First-principles data

Within r2SCAN+U+rVV10, the (21$\bar{3}$0) surface plane of 2H-YCuO$_2$ (P6$_3$/mmc) is found to have an E$_{surf}$ of 1.21 J/m2.
monoclinic Sr$_2$MnMoO$_6$ was studied in r2SCAN+U, where its net spin moment equals 0.00 μ_B/atom.
Within r²SCAN, Zr3NbSe8 (R-3m) is found to have a crystallographic density D$_x$ of 5.19 g/cc, an E$_{hull}$ (compound itself excluded from the hull) of 46 meV per atom, an E$_{coh}$ of 5.03 eV atom⁻¹ and a DOS(E$_F$) of 0.24 per eV per atom.
Within HSE, corundum-type Rh$_2$O$_3$ is found to have a calculated electronic band gap of 2.53 eV. As measured, it has an optical gap of 1.22 eV (corundum, 298 K, indirect, reflectance).
Within r2SCAN with independent particles and HSE06's gap, LiSrSb (Pnma) (gap: HSE06, wavelength: 589, thickness: 500) is found to have a spread of the absorption onset energy E$_{onset}$ between polarisations of 0.42 eV, an α(589 nm) of 4.35 per μm, a theoretical maximum solar cell efficiency for a film 500 nm thick of 18.9 % and an independent-particle electronic dielectric constant of 8.56.
Within GW (G0W0@r2SCAN), Ca3VN3 (Cmcm) is found to have a calculated electronic band gap of 1.67 eV.
The (10$\bar{1}$4) surface plane of AuSn$_2$P (R$\bar{3}$m) was studied in r²SCAN, where its WF equals 4.30 eV.
Within r²SCAN, HfNiRh2 (P4/mmm) is found to have an elastic shear modulus of 103 GPa and a Young's modulus of 266 GPa.
Sr$_3$Ge$_2$N$_2$ (P2$_1$/m) was studied in r²SCAN, where its net spin moment equals 0.00 μ_B/atom.
The (010) surface of SrMg2Pd (Cmcm) was studied in r²SCAN, where its WF equals 2.48 eV.
A hydrogen interstitial (H$_{i}$) in Ca$_6$Si$_2$O (P2$_1$/c) was studied in the study of a defect (r2SCAN, against HSE06's band edges), where its defect formation enthalpy at mid-gap E$_F$ under the growth conditions most favourable to the defect equals -0.08 eV.
Within RPBE, the (001) surface plane of TiTaN (P4/nmm) is found to have a ΔE$_{ads}$(CO) at the RPBE level of -0.45 eV.
Within r²SCAN, an isolated O solute atom in Hf$_4$GaN$_2$ (Cmcm) is found to have a solution energy of O on the N site of -4.48 eV, a ΔH$_{sol}$(O on N site) at saturation of 1.04 eV and a volume change per O atom substituting for N of -0.2 Å³.
Within r2SCAN+rVV10, LaCuZnAs$_2$ (P3m1) is found to have a ΔH$_f$ of -0.84 eV atom⁻¹.
Li5GaGe2O8 (P21) was studied in r²SCAN, where its average volume per atom equals 10.6 A^3/atom.
Ti$_2$Ga$_5$ (P4/mbm) was studied in r²SCAN (remark: the magnetic order is undecided), where its net spin moment equals 0.00 μ_B/atom.